{"compound": "zinc-blende SiGe", "space_group": "F-43m", "system": "Sn on Ge's site next to a vacancy of Si, an ordered alloy, charge 0, spin 1, about C3v symmetry", "method": "PBEsol on HSE06 geometries", "remark": "the ground state is unsure; probably depends on the cell's size", "sum of Ge atomic spin populations [electrons]": 1.10, "sum of Si atomic spin populations [electrons]": 0.88, "sum of Sn atomic spin populations [electrons]": 0.02}
{"compound": "A-La2O3", "system": "Ge atom occupying a La lattice site, q = 0, S = 1/2, approximately C_3v symmetry", "method": "PBEsol on HSE06 geometries", "remark": "this charge is never the stable one", "sum of Ge atomic spin populations [electrons]": 0.39, "sum of La atomic spin populations [electrons]": 0.09, "sum of O atomic spin populations [electrons]": 0.52}
{"compound": "quartz-type GeO2", "system": "H–H defect pair (H_i–H_i), +1 charge state, S = 1/2, symmetry close to C1", "method": "DD-PBE0 on HSE06 geometries", "remark": "this charge is never the stable one", "sum of Ge atomic spin populations [electrons]": 0.51, "sum of H atomic spin populations [electrons]": 0.02, "sum of O atomic spin populations [electrons]": 0.47}